Calculated properties

formula	space group	system	theory	remark	result
C6H6-covered Si-terminated (10-11) surface of hexagonal MoSi2	-	1.07 nm² cell	rev-vdW-DF2	not checked against measurements	ΔE_ads per adsorbate (mean, 1.9 nm^-2, negative = exothermic) -0.06 eV
aqueous silicon–hydrogen bond oxidation in the SiH(SiH3)2–H cluster model of Si with HOCl as the oxidizer	-	3 further explicit waters, etchant at 1 mol/L, one-step oxidation	DLPNO-CCSD(T)/CBS//B3LYP-D4 plus ωB97M-V/SMD solvation	this method missed its lab check	Gibbs free energy of the reactant complex relative to the separated reactants at 25 °C 32.5 kJ mol⁻¹; Gibbs energy of the transition state relative to the separated reactants (Si-O forms, H-O forms, Si-H breaks, O-Cl breaks and 2 H transfers, 25 °C) 132.4 kJ/mol; G_rel of the product complex (25 °C, reference: infinitely separated reactants) -316.0 kJ mol⁻¹
Ca + Mn system (two neutral atoms in free space)	-	lowest electronic state found, spin-unrestricted	scalar-relativistic r2SCAN	-	expectation value of the S² operator with the atoms 1.1 Å apart 0.75; expectation value of the S² operator with the atoms 1.2 Å apart 0.75; expectation value of the S² operator with the atoms 1.3 Å apart 0.76; expectation value of the S² operator with the atoms 1.4 Å apart 0.76; expectation value of the S² operator with the atoms 1.5 Å apart 3.81; expectation value of the S² operator with the atoms 1.6 Å apart 3.86
hydroxylated monoclinic ZrO2(-111) facet bearing 4.5 bridging OH groups per square nanometer	-	reaction Ru(tmm)(CO)3 → Ru(tmm)(CO)2* + CO (Ru(tmm)(CO)3 = tricarbonyl(trimethylenemethane)ruthenium) at a full inhibitor layer of trimethoxy(propyl)silane (bound by Si(nPr)(OMe)3 + H* → SiC5H13O2* + CH4O; 2.3 per nm²), less one molecule per cell,, 1.33 nm² cell	rev-vdW-DF2//r2SCAN+rVV10	not checked against measurements	apparent activation energy relative to the separated reactants 1.01 eV; activation barrier relative to the adsorbed state 1.88 eV; inhibitor-induced shift in transition-state energy (inhibited minus uninhibited surface, each at its best site) 0.09 eV; reaction energy with the products still adsorbed, referenced to the separated reactants 0.93 eV; net reaction energy with reactants and products at infinite separation 0.93 eV
cadmium(II) selenide	F-43m, #216	glide on (111) with slip vector 1/2[1-10], in the glide set	HSE06 on r2SCAN geometries	not checked against measurements; the cell has little or no gap	unstable SFE with both in-plane and out-of-plane relaxation 559 mJ/m²
SiMeCl3 adsorbed on α-quartz SiO2(0001) with 9.7 geminal silanols per nm²	-	coverage 0.70 per nm², intact	r2SCAN+rVV10	-	surface preparation energy (distortion to the adsorption geometry) 0.01 eV; deformation energy of the adsorbate 0.00 eV; interaction energy of the deformed adsorbate and surface -0.39 eV; nonlocal dispersion contribution to the adsorption energy -0.25 eV
a free-standing (001) film of 6 cation layers cut from polar orthorhombic (Pca21) HfO2	-	polar axis c, with 1 × (O replaced by 2 F) on each face per 26 Å² cell, faces named by its polarization as cut	r2SCAN+rVV10	not checked against measurements; the film left that phase as it relaxed, and what it became depends on the search; the k-mesh can miss a band edge	ionization energy I at the face with positive polarization charge 7.70 eV; E_vac − E_VBM at the negative polar surface 7.84 eV; Eea (positively polarised face) 3.39 eV; χ (P⁻ surface) 3.52 eV; computed band gap (counting any surface states) 4.32 eV
pristine Cu(111)	-	reaction [C2H3O2]* + HfCl4 → Cl* + [C2H3O2]HfCl3* at a full inhibitor layer of acetic acid (bound by AcOH → C2H3O2* + ½ H2; 6.7 per nm²), less one molecule per cell,, 1.48 nm² cell, gas at 10 Pa	transition-state theory on optB88-vdW//r2SCAN+rVV10	not checked against measurements; a higher saddle may lie on the way; from a constrained structure, not a true saddle; the product can fall back, so it assumes a further step that takes 1 s; with estimated vibrations	log₁₀ of the net reaction rate per surface site (s⁻¹) at 150 °C, side reactions ignored -4.4; log₁₀ of the net reaction rate per surface site (s⁻¹) at 250 °C, side reactions ignored -3.5; log₁₀ of the net reaction rate per surface site (s⁻¹) at 350 °C, side reactions ignored -3.0